Computed values

| formula | symmetry | theory | calculated band gap [eV] | expt. |
|---|---|---|---|---|
| H3RbZn | R3m | r2SCAN | 2.87 | - |
| MgMo3S4 | P1 | r2SCAN | 1.41 | - |
| B2 ClRb | - | HSE06 | 6.50 | ClRb (Fm-3m): band gap 8.3 eV |
| In2MgSe4 | R-3m | rev-vdW-DF2 | 0.26 | - |
| O8TiZr3 | P1 | HSE06 | 4.95 | - |
| Cs3F6Ga | I4/m | HSE06 | 8.17 | - |
| Bi2S8Zn5 | P-4m2 | r2SCAN+rVV10 | 0.87 | - |
| Cs2F6LuRb | Fm-3m | r2SCAN | 5.96 | - |
| O6PbSrTi2 | I4mm | HSE06 | 3.21 | Pb0.5Sr0.5TiO3 (alloy): optical gap 3.55 eV (film) |
| Ba3Pt2 | P4/mbm | r2SCAN | 0.00 | - |
| Ba2BrGe | Pnma | r2SCAN+rVV10 | 0.00 | - |
| Ga2GeSi3P2 | R3m | r2SCAN | 1.03 | - |
| Ge3O14SnY4 | R-3m | r2SCAN | 3.95 | - |
| IScTe | Pmmn | an optimally tuned hybrid with spin-orbit coupling | 1.54 | - |
| GaInS2 | P-1 | HSE06 | 2.45 | - |
| F2INaO2 | Cmcm | DD-r2SCANH with spin-orbit coupling | 8.19 | - |
| Na3S3Sb | R3m | DD-r2SCANH with spin-orbit coupling | 4.42 | - |
| Cs3GaO6W | P2 | HSE06 | 4.87 | - |
| H6IrPbRb | R3m | G0W0 with spin-orbit coupling | 3.38 | - |
| Br2IRb | P2_1/m | HSE06 | 2.77 | - |
| BaO7V2Zn | P2_1/c | HSE06 | 4.71 | - |
| BrLu2P | R-3m | r2SCAN | 0.00 | - |
| CeInNSe2 | P4/nmm | HSE06 | 1.12 | - |
| BrCuHgS | Pmn2_1 | r2SCAN+D4 | 0.00 | - |
| BLuO3 | Cmcm | HSE06 | 6.05 | - |
| Sr2GaGeP | P21/m | HSE06 | 0.39 | - |
| LuO3Sb | R-3 | HSE06 | 4.19 | - |
| lakargiite (CaO3Zr) | - | DD-r2SCANH with spin-orbit coupling | 6.64 | - |
| CdCu2S4Si | Pmn2_1 | HSE06 with spin-orbit coupling | 2.37 | band gap 2.45 eV (wurtz-stannite, 300 K, indirect) |
| SbTe2 | P-3m1 | r2SCAN+rVV10 | 0.00 | - |
| C3Cl2Lu2 | P-3m1 | r2SCAN+D4 | 2.37 | - |
| MoSi2O7 | C2 | r2SCAN | 4.24 | - |